Simulation summary

| Formula | Symmetry | System | Method | Magnetic moment of Sn [μB] |
|---|---|---|---|---|
| cubic Co | Fm-3m | Sn solute atom at the (111) surface, unreconstructed vicinal (332), close-packed B-type steps (triangular microfacet), terrace width 11.3 Å, one Sn per 7.3 Å of step length, Sn adatom at an hcp terrace site | PBEsol | 0.1 |